DFT results

- Sc6VB8N3 [P-3m1], spin-orbit: if heavy: r2SCAN electrical resistivity of a square nanowire 8 nm wide at 300 K (r2SCAN, with any SOC correction) 28.9 micro-ohm cm
- KAuH3 [I4/mmm], (100)-oriented surface: r2SCAN+rVV10 E_surf 0.31 J m⁻²
- HfZn2As2I2 [P-3m1]: r2SCAN net magnetic moment μ 0.00 Bohr magnetons per atom
- PdAu3H [P3m1]: r2SCAN D_calc 15.97 g cm⁻³, formation energy with respect to competing phases 60 meV atom⁻¹, Fermi-level density of states 0.24 per eV per atom